First-principles data

MnP-type nickel monosilicide (Pnma), Ge_{Si}; r2SCAN meta-GGA (remark: not checked against measurements); lowest principal elastic dipole moment (positive sign: defect expands the lattice) 3.0 eV; second-largest principal component of the elastic dipole tensor (positive if the defect expands the lattice) 3.0 eV; highest principal component of the elastic dipole tensor, P_max (positive for expansion of the host) 3.3 eV
3C-SiC (F-43m), Rh on Si's site, in its lowest form at each charge; HSE06 hybrid DFT (remark: not checked against measurements); minimum principal component of the elastic dipole tensor for q = 0 (positive = expansive) 5.2 eV; middle principal value of the elastic dipole tensor P_ij at q = 0 (positive = expands the crystal) 5.2 eV; largest eigenvalue of the defect force-dipole tensor at charge 0 (positive when the defect expands the lattice) 10.9 eV
beta-Ga2O3 (C2/m), In on Ga's site, in its lowest form at each charge; r2SCAN meta-GGA (remark: not checked against measurements); minimum principal component of the elastic dipole tensor for q = 0 (positive = expansive) 8.3 eV; middle principal value of the elastic dipole tensor P_ij at q = 0 (positive = expands the crystal) 9.7 eV; largest eigenvalue of the defect force-dipole tensor at charge 0 (positive when the defect expands the lattice) 11.2 eV
diamond cubic silicon, Ga_{Si}-Co_{i} pair, energetically preferred configuration in each charge state; r2SCAN meta-GGA; minimum principal component of the elastic dipole tensor for q = 0 (positive = expansive) 2.3 eV; middle principal value of the elastic dipole tensor P_ij at q = 0 (positive = expands the crystal) 2.3 eV; largest eigenvalue of the defect force-dipole tensor at charge 0 (positive when the defect expands the lattice) 3.8 eV